Calculated properties

* Mo(110) (clean surface), inhibitor layer of 1,3-dimethylimidazol-2-ylidene (bound by IMe → C5H7N2* + ½ H2), lateral cell area: 1.54 nm²: rev-vdW-DF2//r²SCAN+rVV10 (remark: r2SCAN+rVV10 missed its lab check on layers' densities and losses) stepwise reaction energy per added molecule for a coverage increase from 0 to 0.7 molecules/nm² -3.12 eV, stepwise reaction energy per added molecule for a coverage increase from 0.7 to 1.3 molecules/nm² -2.86 eV, stepwise reaction energy per added molecule for a coverage increase from 1.3 to 2 molecules/nm² -2.42 eV, stepwise reaction energy per added molecule for a coverage increase from 2 to 2.6 molecules/nm² -1.83 eV, stepwise reaction energy per added molecule for a coverage increase from 2.6 to 3.3 molecules/nm² -0.55 eV
* pristine m-HfO2(-111), ordered monolayer of the sulfonic acid C18H38O3S (R-SO3H → RSO3* + H*, R = octadecyl, H* on a surface anion): BEEF-vdW on rev-vdW-DF2 geometries (remark: not checked against measurements; a small difference, which magnifies errors) differential reaction energy per molecule from 2.29 to 4.58 molecules/nm² (negative = favorable) -1.5 eV